Relaxed structures from a DFT study of randomly placed S atoms on Al sites in Al (Fm-3m); 12.0 per 100 lattice sites

They can include metastable forms, forms that only their symmetry keeps from distorting, and reference structures, such as a clean host or a free molecule. Many lattices were held, and may come from another functional. Learned potentials proposed many of the starting structures, and made any amorphous part.

A periodic cell (183 Al and 25 S atoms), relaxed in PBEsol with the lattice free:
208
Lattice="4.2103 -10.2427 10.4472 4.0879 -8.2486 -12.5417 14.0533 5.9464 0.0799" pbc="T T T"
S 7.619 -6.751 -11.125
Al 9.901 -4.729 -10.612
Al 6.203 -8.456 -10.349
Al 12.244 -6.471 -10.312
Al 18.417 -4.534 -10.209
Al 15.717 -2.49 -10.154
Al 13.578 -4.127 -9.935
Al 18.003 -2.289 -8.803
Al 8.198 -4.17 -8.533
Al 8.296 -8.333 -8.442
Al 10.246 -6.255 -8.382
Al 16.223 -0.088 -8.419
Al 10.13 -10.489 -8.321
Al 12.168 -8.356 -8.263
Al 18.274 -6.434 -8.275
Al 16.248 -4.481 -8.286
Al 13.984 -1.574 -8.252
Al 6.21 -6.621 -8.16
Al 14.138 -6.341 -8.235
S 13.056 -3.625 -7.564
S 6.388 -11.055 -7.501
S 4.938 -8.311 -6.821
Al 10.259 -4.047 -6.57
Al 8.107 -2.07 -6.595
Al 8.282 -6.176 -6.504
Al 6.195 -4.25 -6.47
Al 10.162 -8.42 -6.389
Al 18.067 -8.386 -6.409
Al 3.985 -6.136 -6.402
Al 11.771 -1.708 -6.37
Al 10.071 -12.374 -6.268
Al 12.156 -10.387 -6.303
Al 16.181 -6.303 -6.296
Al 14.068 -8.247 -6.214
Al 12.007 -6.204 -6.165
Al 8.068 -10.147 -6.103
Al 15.745 -1.679 -6.122
Al 13.833 0.225 -6.112
Al 14.483 -4.109 -5.752
Al 17.324 -3.816 -5.73
Al 19.071 -5.8 -5.514
S 2.984 -4.081 -5.289
S 6.445 -13.546 -5.121
Al 8.227 -4.141 -4.68
Al 6.051 -2.235 -4.572
Al 11.72 0.667 -4.424
Al 10.318 -14.469 -4.257
Al 10.269 -10.351 -4.287
Al 7.228 -7.637 -4.339
Al 9.808 -6.846 -4.293
S 5.161 -6.424 -4.295
Al 11.802 -3.839 -4.279
Al 12.254 -12.364 -4.239
Al 14.065 -10.222 -4.209
Al 17.921 -9.932 -4.205
Al 15.942 -8.087 -4.207
Al 8.282 -12.387 -4.136
Al 16.157 -11.922 -4.145
Al 12.075 -8.27 -4.145
Al 13.84 -6.135 -4.065
Al 9.886 -1.852 -4.058
Al 13.709 -1.902 -4.146
Al 15.916 -0.098 -3.973
Al 6.42 -10.126 -3.908
Al 14.079 1.954 -3.925
S 17.619 -6.429 -3.478
Al 4.567 -4.295 -3.529
Al 17.861 -2.357 -3.46
Al 16.041 -4.567 -3.375
Al 18.834 -12.249 -3.163
Al 20.295 -9.125 -3.152
S 7.808 -2.22 -3.093
S 9.822 -4.922 -3.036
S 8.577 -10.149 -2.617
S 10.516 -0.078 -2.568
Al 10.259 -16.437 -2.326
Al 12.495 -14.324 -2.263
Al 12.225 -10.328 -2.157
Al 8.508 -14.337 -2.061
S 17.757 -14.081 -2.086
Al 10.388 -12.424 -2.062
Al 14.448 -12.339 -2.089
Al 16.141 -10.06 -2.061
Al 14.104 -8.139 -2.108
Al 6.473 -12.363 -2
Al 10.161 -8.415 -2.005
Al 8.202 -6.499 -2.002
Al 11.922 -6.212 -2.016
Al 13.687 -4.146 -2.035
Al 4.227 -2.166 -1.994
Al 15.619 -2.148 -2.035
Al 11.875 -2.043 -2.024
Al 13.924 -0.12 -1.952
Al 18.16 -8.118 -1.919
Al 18.516 -4.583 -1.918
Al 2.31 -4.363 -1.907
Al 6.458 -0.473 -1.915
Al 8.575 1.3 -1.915
Al 14.536 3.725 -1.908
Al 6.187 -8.376 -1.771
Al 12.339 2.001 -1.709
S 19.862 -11.097 -1.44
S 6.75 -4.749 -1.418
Al 3.924 -7.035 -1.054
S 9.897 -2.644 -0.742
Al 16.115 -4.585 -0.533
Al 8.314 -16.418 -0.246
Al 12.331 -12.456 -0.15
Al 14.142 -10.241 -0.143
Al 12.135 -8.263 -0.055
Al 16.118 -8.084 -0.098
Al 13.999 -6.156 -0.053
Al 4.33 -0.111 -0.064
Al 8.337 -12.321 -0.007
Al 10.28 -10.347 0.001
Al 18.109 -10.199 -0.015
Al 20.382 -8.386 0.033
Al 8.581 -0.694 0.045
Al 6.518 1.677 0.002
S 15.66 -13.228 0.054
Al 6.37 -10.39 0.099
Al 8.169 -8.301 0.14
Al 18.342 -6.351 0.148
Al 10.101 -6.284 0.094
Al 4.135 -4.192 0.114
Al 11.792 -4.088 0.096
Al 13.895 -2.261 0.127
Al 2.268 -2.089 0.099
Al 6.162 -6.349 0.236
Al 6.125 -2.199 0.233
Al 15.825 -0.217 0.222
Al 12.114 -0.101 0.246
Al 14.225 1.885 0.191
Al 8.324 -4.155 0.262
Al 10.1 1.853 0.264
S 17.441 -2.967 0.583
S 10.175 -15.015 0.808
S 12.716 4.404 0.768
Al 14.348 -12.299 1.826
Al 16.181 -6.16 1.824
Al 10.35 -12.367 1.911
Al 16.074 -10.149 1.87
Al 14.089 -8.181 1.918
Al 8.288 -14.353 2.032
Al 12.237 -10.276 1.956
Al 10.134 -8.245 2.047
Al 12.1 -6.164 2.036
Al 6.292 -12.434 2.094
Al 8.313 -10.35 2.091
Al 18.347 -8.376 2.085
Al 4.08 -6.203 2.053
Al 2.125 -4.213 2.089
Al 14.11 -4.22 2.096
Al 8.123 -6.264 2.187
Al 18.426 -4.462 2.204
Al 6.1 -4.28 2.21
Al 4.105 -2.157 2.186
Al 12.041 -2.204 2.25
Al 6.202 -0.159 2.179
Al 10.101 -0.21 2.225
Al 12.036 1.891 2.239
Al 6.255 -8.412 2.268
Al 8.093 -2.222 2.28
Al 15.968 -2.207 2.287
Al 14.019 -0.186 2.274
Al 10.115 -4.193 2.355
Al 16.126 -8.159 3.664
Al 12.086 -8.249 3.916
Al 8.347 -12.457 3.958
Al 4.088 -8.227 4.019
Al 14.114 -6.278 3.955
Al 16.334 -4.49 3.955
Al 10.264 -10.368 4.071
Al 6.363 -10.515 4.197
Al 6.151 -6.358 4.169
Al 10.131 -6.265 4.187
Al 4.019 -4.24 4.218
Al 12.008 -0.109 4.242
Al 8.235 -8.391 4.28
Al 18.329 -6.562 4.276
Al 12.104 -4.286 4.298
Al 8.048 -4.23 4.271
Al 13.988 -2.282 4.299
Al 10.041 -2.132 4.269
Al 16.102 -0.314 4.277
S 13.984 -10.522 4.701
S 4.552 -9.866 5.672
S 15.208 -3.879 5.892
Al 16.03 -6.795 6.006
Al 13.488 -7.768 6.136
Al 4.24 -6.296 6.12
Al 8.1 -6.156 6.225
Al 11.965 -2.067 6.234
Al 6.33 -12.339 6.31
Al 8.41 -10.441 6.309
Al 10.072 -4.145 6.251
Al 11.026 -9.092 6.351
Al 6.364 -8.334 6.377
Al 16.081 -1.89 6.68
S 9.992 -7.193 7.304
S 12.744 -5.62 7.252
Al 16.727 -4.797 7.773
Al 4.198 -8.305 8.223
Al 6.542 -10.319 8.398
Al 14.58 -6.611 8.397
Al 8.384 -8.304 8.527
Al 11.501 -6.336 9.194
Al 4.43 -10.286 10.207

A periodic cell (183 Al and 25 S atoms), relaxed in PBEsol with the lattice free:
208
Lattice="4.4168 -8.328 -11.9795 -12.5855 4.499 -7.9887 7.9885 12.1717 -4.0595" pbc="T T T"
Al -2.222 4.233 -22.131
Al -0.159 6.138 -21.964
Al -6.26 -1.48 -20.389
Al -4.188 0.217 -20.115
Al -2.237 2.207 -20.056
Al -4.32 4.274 -20.089
Al -0.225 8.258 -20.133
Al 6.016 6.035 -19.981
Al -2.25 6.248 -20.001
Al -0.262 4.202 -19.93
Al 1.876 6.147 -19.939
S -7.445 -3.388 -19.752
S 0.627 2.937 -18.153
Al -2.145 12.287 -18.152
Al -8.31 -1.907 -18.066
Al -6.272 0.095 -18.098
Al -2.385 4.244 -18.056
Al 1.728 8.312 -18.052
Al -0.203 10.259 -18.055
Al -2.085 0.201 -18.032
Al 6.231 4.081 -18.022
Al -4.389 6.254 -18.013
Al -0.193 6.345 -18.039
Al -2.26 8.258 -18.042
Al -6.052 -4.098 -17.944
Al -4.148 -1.633 -17.906
Al -4.136 2.164 -17.94
Al 4.249 2.151 -17.944
S 4.685 6.935 -17.939
Al 2.265 4.553 -17.781
Al 2.036 -2.135 -16.407
S -0.821 4.788 -16.285
Al -0.09 -0.177 -16.16
Al -6.195 -1.917 -16.083
Al 3.802 8.305 -16.068
Al -4.371 8.537 -16.095
Al -0.053 -4.011 -16.045
Al -2.146 -2.003 -15.978
Al 4.227 -0.418 -16.039
Al -8.176 0.121 -15.992
Al 6.225 1.932 -15.965
Al -6.193 2.126 -15.973
Al 4.258 3.997 -16.019
Al 8.25 4.088 -16.012
Al -4.372 4.286 -16.022
Al 6.233 5.992 -16.013
Al -2.5 6.435 -15.993
Al -6.279 6.477 -16.033
Al -0.301 8.353 -15.971
Al 1.781 10.272 -15.97
Al -2.265 10.4 -16.025
Al -4.171 -3.936 -15.863
Al -4.159 0.219 -15.922
Al -2.068 2.17 -15.917
Al 1.813 6.458 -15.866
S 2.401 2.541 -15.06
S 10.061 3.129 -14.775
Al 2.2 -4.247 -14.429
Al 0.118 1.761 -14.251
Al 4.12 6.069 -14.3
Al 5.944 8.163 -14.277
Al 2.104 -0.198 -14.24
Al 6.323 -0.297 -14.085
Al -2.113 0.044 -14.056
Al -6.514 8.38 -14.051
Al 0.128 -5.953 -13.997
Al 4.293 1.558 -13.996
Al 8.224 1.816 -13.964
Al -8.227 2.153 -14.013
Al 6.175 3.797 -13.991
Al -6.325 4.21 -14.008
Al -4.496 6.393 -13.999
Al -0.331 6.406 -14.02
Al -2.469 8.367 -14.036
Al -0.274 10.291 -13.965
Al -4.347 10.462 -14.014
Al -2.341 12.335 -14.024
Al -4.193 14.44 -13.983
Al -4.156 -1.812 -13.95
Al -6.194 0.119 -13.944
Al -4.265 2.202 -13.941
Al -2.612 4.361 -13.946
Al 1.927 4.527 -13.872
Al 8.225 5.898 -13.911
Al -1.606 -3.612 -13.831
S 1.202 -2.325 -13.477
S 4.632 -2.37 -13.419
S 2.908 8.492 -12.931
Al -0.35 3.985 -12.713
Al 0.022 -0.203 -12.32
Al 2.189 -6.055 -12.183
Al -2.157 2.126 -12.215
Al -8.367 4.117 -12.054
Al 10.367 5.641 -12.114
Al -6.444 6.361 -12.055
Al 1.618 6.726 -12.148
Al -6.394 10.602 -12.123
Al -10.252 2.086 -12.009
Al 8.248 3.732 -11.957
Al 4.425 4.503 -12.02
Al 4.826 7.307 -12.019
Al -0.633 8.376 -12.013
Al -4.502 8.47 -12.044
Al -0.364 12.339 -12.004
Al -4.458 12.535 -12.01
Al 4.182 -4.246 -11.942
Al 6.48 -2.308 -11.94
Al -2.167 -1.787 -11.921
Al 3.971 -0.171 -11.874
Al -8.202 0.159 -11.938
Al -4.155 0.22 -11.941
Al 6.065 1.806 -11.921
Al -6.229 2.187 -11.888
S 6.95 6.178 -11.936
Al -2.496 6.385 -11.937
Al 1.616 10.233 -11.897
Al -2.441 10.446 -11.924
Al -2.319 14.287 -11.92
Al -4.399 4.302 -11.841
Al 0.163 -4.158 -11.736
S 2.466 3.187 -11.704
Al 2.116 -2.101 -11.325
S -0.657 5.21 -10.754
S -0.291 1.473 -10.689
S 1.06 8.208 -10.325
S -3.262 2.899 -10.172
Al 1.76 4.838 -10.223
Al 6.261 -0.329 -10.065
Al 3.885 1.953 -10.055
Al 8.4 5.941 -10.098
Al -8.574 6.363 -10.136
Al -6.571 8.463 -10.124
Al -4.135 -1.746 -10.004
Al 1.732 0.191 -10.012
Al 6.12 3.881 -10.016
Al -6.556 4.342 -10.025
Al -4.508 6.442 -10.042
Al -2.547 8.419 -9.971
Al -4.549 10.486 -9.96
Al 1.562 12.31 -9.981
Al 4.398 -2.366 -9.945
Al -0.163 -2.01 -9.889
Al -6.178 0.141 -9.902
Al -8.243 2.141 -9.905
Al 3.563 10.402 -9.867
Al -0.534 10.479 -9.862
Al -2.554 12.39 -9.875
Al -0.445 14.347 -9.929
Al 2.269 -4.416 -9.848
Al -2.073 0.174 -9.759
Al 5.461 8.496 -9.82
Al -10.14 4.152 -9.723
Al 4.094 6.045 -9.682
Al -1.608 3.976 -8.94
S 7.466 7.801 -8.933
S 0.719 3.566 -8.549
S 4.67 0.328 -8.334
Al -4.56 4.343 -8.165
Al 1.775 6.637 -8.152
Al 2.531 -1.763 -8.126
Al -6.578 6.492 -8.115
Al -0.457 8.311 -8.142
Al 3.713 12.449 -8.102
S 0.814 -3.348 -7.959
Al -2.249 -2.113 -7.955
Al 4.037 3.816 -7.97
Al 6.181 5.897 -7.968
Al -2.562 6.418 -8.042
Al -4.602 8.442 -8.024
Al 1.577 10.335 -7.992
Al -4.24 0.062 -7.886
Al 2.117 1.764 -7.856
Al -6.261 2.158 -7.898
Al 3.715 8.488 -7.882
Al -2.517 10.392 -7.886
Al -0.463 12.47 -7.894
S 6.966 10.772 -7.822
Al -0.009 -0.161 -7.725
Al -2.036 1.644 -7.394
S -8.347 4.923 -7.397
Al -2.339 4.211 -6.351
Al 1.595 4.213 -6.412
Al 3.672 5.93 -6.293
Al -0.286 6.22 -6.324
S 5.386 7.522 -6.338
Al -4.591 6.257 -6.153
Al 5.781 12.386 -6.228
S -1.767 8.825 -6.123
Al -6.539 4.215 -5.963
Al 1.764 8.357 -5.99
Al 3.759 10.476 -6.016
Al 0.235 -2.225 -5.862
Al 2.204 -0.284 -5.919
Al 4.082 1.779 -5.949
Al -2.092 -0.478 -5.728
Al 0.262 1.839 -5.745
S -3.971 2.47 -5.595
Al 6.049 9.93 -4.523
Al -0.276 4.223 -4.371
Al -2.038 1.982 -4.317
Al 4.165 4.275 -4.184
Al 1.968 6.194 -4.241
Al 3.893 8.25 -4.123
S 2.689 2.496 -4.041
Al 0.725 0.187 -3.677
Al 1.748 4.228 -2.419
Al -0.218 2.253 -2.235
Al 3.972 6.059 -2.141

A periodic cell (183 Al and 25 S atoms), relaxed in PBEsol with the lattice free:
208
Lattice="0.2023 8.347 11.7517 -0.0532 -12.8002 8.0252 16.3721 0.1655 0.1466" pbc="T T T"
Al 16.345 0.227 0.236
S 12.751 -2.602 1.963
Al 2.091 0.201 2.028
Al 5.854 0.28 2.013
Al 3.996 -1.996 2.055
Al 0.045 -1.859 2.12
S 7.497 -1.309 2.082
Al 10.338 0.33 2.077
Al 14.364 0.291 2.222
Al 14.74 -3.781 2.708
S 0.523 -5.054 3.658
Al 12.141 -4.291 3.691
Al 8.213 -4.07 3.771
Al 10.367 -1.782 3.816
Al 6.08 -2.126 3.959
Al 4.104 0.053 4.016
Al 8.32 0.171 3.98
Al 2.131 2.216 4.041
Al 3.952 -4.03 4.128
Al 2.05 -1.863 4.067
Al 0.12 0.192 4.059
Al 12.397 0.173 4.075
Al 6.221 2.045 4.075
Al 10.388 2.229 4.123
Al 6.168 -5.863 4.192
Al 14.403 2.27 4.16
Al 14.771 -1.69 4.473
Al 14.136 -4.689 5.486
Al 12.392 -2.243 5.622
Al 2.169 -8.58 5.718
Al 3.419 -6.214 5.672
Al 10.218 -3.998 5.671
Al 8.321 -1.887 5.749
Al 6.256 -0.005 5.905
Al 6.126 -8.756 5.952
Al 14.048 -8.367 5.951
Al 8.045 -6.678 5.981
Al 1.762 -3.816 6.026
Al 4.135 -1.943 5.993
Al 10.342 0.213 6.006
Al 11.953 -6.437 6.116
Al 6.325 -3.955 6.089
Al 2.144 0.083 6.059
Al 4.189 1.958 6.093
Al 0.104 2.077 6.057
Al 8.276 2.146 6.066
Al 12.4 2.299 6.126
Al 10.321 4.224 6.074
Al 14.386 4.317 6.076
Al 10.104 -8.457 6.24
S 15.457 -6.493 6.241
S 15.719 -3.086 6.243
Al 14.329 0.35 6.224
Al 6.229 4.123 6.183
S 8.507 -4.699 7.167
Al 5.631 -6.367 7.395
S 12.162 -0.687 7.427
S 0.677 -8.956 7.479
Al 12.295 -4.204 7.546
Al 4.116 -4.169 7.65
S 1.887 2.962 7.687
Al 10.184 -2.091 7.775
Al 4.097 -8.593 7.883
Al 2.006 -5.835 7.938
Al 6.347 -1.94 7.914
Al 16.417 -0.026 7.872
Al 8.289 0.062 7.902
Al 7.986 -8.717 8.002
Al 6.245 2.021 7.99
Al 10.264 2.219 8.02
Al 8.152 -12.643 8.134
Al 2.158 -10.674 8.078
Al 6.06 -10.644 8.107
Al 14.208 -10.493 8.149
Al 12.254 -8.465 8.089
Al 2.174 -1.909 8.074
Al 4.206 0.052 8.057
Al 8.311 4.199 8.109
Al 12.325 4.36 8.057
Al 16.275 4.458 8.109
Al 12.257 -12.569 8.203
Al 10.19 -10.492 8.156
Al 14.257 -6.441 8.248
Al 14.43 2.349 8.196
S 4.695 4.656 8.212
Al 10.225 -5.976 8.252
Al 14.932 -2.193 8.325
Al 16.299 -4.39 9.045
S 8.401 -6.957 9.426
S 4.347 -2.575 9.376
S 2.575 -7.538 9.476
Al 12.579 -1.682 9.642
S 16.098 1.358 9.722
Al 4.405 -6.049 9.794
Al 13.684 -4.382 9.841
Al 6.482 -4.041 9.827
Al 10.79 -3.748 9.79
Al 8.381 -2.054 9.839
Al 10.312 0.136 9.831
Al 12.266 2.208 9.845
Al 4.036 6.444 9.816
S 11.65 -6.983 9.921
Al 2.08 4.292 9.856
Al 6.321 -0.003 9.961
Al 8.235 2.089 9.982
Al 6.264 4.067 10.001
Al 16.469 6.473 9.958
Al 8.058 -10.622 10.075
Al 4.009 -10.472 10.092
Al 12.257 -10.532 10.134
Al 14.395 -8.549 10.088
Al 0.154 -6.921 10.09
Al 4.218 1.997 10.066
Al 10.288 4.244 10.114
Al 14.32 4.522 10.102
Al 8.29 6.225 10.102
Al 16.336 -10.515 10.172
Al 10.003 -8.66 10.168
Al 2.439 -4.188 10.199
Al 2.362 -0.059 10.24
Al 12.26 6.256 10.208
Al 0.53 -2.24 10.251
Al 14.821 -0.412 10.637
S 5.671 -7.722 10.784
Al 7.142 -6.087 11.599
Al 8.917 -4.096 11.749
S 13.767 -2.829 11.692
Al 12.376 0.192 11.694
Al 14.305 2.384 11.73
Al 15.962 -4.296 11.788
Al 4.131 4.275 11.774
Al 6.176 6.202 11.822
Al 2.169 6.369 11.842
Al 4.26 8.368 11.775
Al 4.608 -4.328 11.949
Al 6.476 -2.15 11.893
Al 8.393 -0.081 11.866
Al 2.043 2.225 11.86
Al 14.232 -6.476 11.988
Al 12.056 -4.584 12.045
Al 4.458 -0.091 12.032
Al 6.276 1.976 12.001
Al 10.242 2.081 11.968
Al 16.398 4.43 11.991
Al 10.335 6.576 12.038
Al 14.51 6.623 11.993
Al 12.339 -8.558 12.081
Al 10.058 -6.586 12.144
S 1.558 -5.757 12.051
Al 2.57 -2.231 12.078
Al 8.257 4.064 12.079
Al 8.165 -8.727 12.193
Al 16.38 -8.617 12.239
Al 12.162 4.137 12.156
Al 4.241 -8.767 12.308
S 10.775 -1.558 12.401
Al 0.598 -0.255 12.375
Al 14.352 -0.68 13.398
Al 0.183 -2.683 13.706
Al 16.182 2.22 13.665
Al 12.423 1.925 13.805
Al 4.141 2.297 13.755
Al 6.145 4.148 13.801
Al 2.159 4.375 13.838
S 9.964 4.914 13.77
Al 2.125 -8.31 13.894
Al 4.351 -6.413 13.853
Al 6.537 -4.531 13.885
Al 2.38 -4.388 13.869
Al 4.67 -2.466 13.945
Al 8.441 -2.393 13.875
Al 8.278 1.863 13.941
Al 12.251 -6.514 13.975
Al 16.342 -6.453 13.979
Al 14.357 -4.462 13.974
Al 12.279 -2.471 14.046
S 3.001 -0.785 14.005
Al 6.425 -0.223 14.005
Al 10.404 0.083 13.979
Al 8.193 -6.672 14.117
Al 10.325 -4.499 14.147
S 14.493 1.111 14.951
Al 2.065 1.349 15.19
Al 16.502 -0.394 15.572
Al 2.083 -6.332 15.831
Al 2.249 -2.401 15.823
Al 14.414 -2.333 15.773
Al 8.455 -0.321 15.819
Al 10.34 2.104 15.81
Al 4.28 -4.399 15.899
Al 16.386 -4.415 15.883
Al 6.465 -2.502 15.887
Al 12.241 -0.223 15.931
S 5.048 0.609 15.934
Al 6.28 -6.398 16.025
Al 14.327 -6.429 15.962
Al 10.351 -2.298 15.982
Al 10.244 -6.539 16.103
Al 8.37 -4.505 16.058
S 12.671 -4.841 16.62
Al 4.333 -2.348 17.771
Al 8.364 -2.367 17.874
Al 12.374 -2.231 17.895
Al 16.211 -1.913 17.861
Al 6.305 -4.482 17.973
Al 10.405 -4.288 17.952
Al 14.516 -4.147 17.991
S 1.554 -3.687 17.986
